Simulation summary

[r²SCAN+rVV10] pristine β-Ga2O3(010), reaction Ga* + NbF5(g) → [1 Nb in Ga's place, with 2 F adsorbed]* + GaF3(g) at a top Ga atom (originally bonded to 3 O), cell area 1.37 nm² (remark: not checked against measurements; the surface is metastable, as it has a lower form): reaction energy of the conversion = -1.86 eV
[rev-vdW-DF2//r²SCAN+rVV10] bare bixbyite-type Y2O3(111), reaction Y* + BBr3(g) → [1 B in Y's place]* + YBr3(g) at a top Y atom (originally bonded to 5 O), cell area 1.94 nm² (remark: not checked against measurements): reaction energy of the conversion = 0.45 eV
[r²SCAN+rVV10] bare monoclinic HfO2(-111), reaction Hf* + 2 BF3(g) → [2 B in Hf's place, with 2 F adsorbed]* + HfF4(g) at a top Hf atom (originally bonded to 6 O), 1.31 nm² cell (remark: not checked against measurements): reaction energy of the conversion = -1.99 eV
[HSE06-D3(BJ)//r²SCAN+rVV10] bare bixbyite-type In2O3(111), reaction In* + TiCl4(g) → [1 Ti in In's place, with 1 Cl adsorbed]* + InCl3(g) at a top In atom (originally bonded to 5 O), cell area 1.78 nm² (remark: not checked against measurements): reaction energy of the conversion = -2.07 eV